{"formula": "an O vacancy near the interface of amorphous Al2O3 on monolayer WSe2", "case": "1.7 Å into the amorphous Al2O3 from interface 1, total charge +2, reaction: H in the O vacancy + H on a nearby anion → the vacancy + H2", "xc": "r2SCAN+rVV10 + harmonic transition-state theory", "remark": "one path at one site in one model; may include a change elsewhere in the stack; a higher saddle may be missing; an end point may not be fully relaxed; more than one step, with one saddle converged; only H's modes are counted, with one too many at the saddle; no tunnelling; not checked against measurements", "kH/kD for the reverse reaction at 125 °C": 0.8, "kH/kD for the reverse reaction at 400 °C": 0.9}
{"formula": "intact Zn-O bond near the interface of a-Al2O3 on ZnO(11-20)", "case": "0.1 Å into the ZnO from interface 1, total charge 0, reaction: Zn-O + H2 → Zn-H + H-O", "xc": "r2SCAN + harmonic transition-state theory", "remark": "one path at one site in one model; only H's modes are counted, with one too many at the saddle; no tunnelling; not checked against measurements", "kH/kD for the reverse reaction at 125 °C": 0.9, "kH/kD for the reverse reaction at 400 °C": 0.9}
{"formula": "Si dangling bond back-bonded to three O atoms near the SiO2/Si(110) interface", "case": "4.3 Å into the amorphous SiO2 from interface 2, total charge 0, reaction: Si-H + HF → Si-F + H2", "xc": "r2SCAN + harmonic transition-state theory", "remark": "one path at one site in one model; only H's modes are counted; no tunnelling; not checked against measurements", "kH/kD for the reverse reaction at 125 °C": 1.6, "kH/kD for the reverse reaction at 400 °C": 1.8}
{"formula": "N-vacancy defect near the interface of pseudomorphically strained Al0.5Ga0.5N on GaN(0001)", "case": "1.0 Å into the Al0.5Ga0.5N from interface 1, the Ga face, (0001), of GaN against Al0.5Ga0.5N, total charge +2, reaction: H in the N vacancy → the vacancy + H on a nearby anion", "xc": "r2SCAN + harmonic transition-state theory", "remark": "one path at one site in one model; the products have a lower arrangement; only H's modes are counted; no tunnelling; not checked against measurements", "kH/kD for the reverse reaction at 125 °C": 3.9, "kH/kD for the reverse reaction at 400 °C": 2.3}
{"formula": "threefold-coordinated Ga with a dangling bond, bonded to two As and one O, near the interface of Al2O3 on the Ga-terminated GaAs(001) surface", "case": "0.8 Å into the GaAs from interface 1, the upper cation-terminated (001) face of GaAs against Al2O3, total charge 0, reaction: among the atoms of Ga• + HF, a step that breaks As-Ga, Al-O and F-H and forms Al-F", "xc": "r2SCAN + harmonic transition-state theory", "remark": "one path at one site in one model; a more direct path may be much lower; only H's modes are counted, with one too many at the saddle; no tunnelling; not checked against measurements", "kH/kD for the reverse reaction at 125 °C": 1.7, "kH/kD for the reverse reaction at 400 °C": 1.3}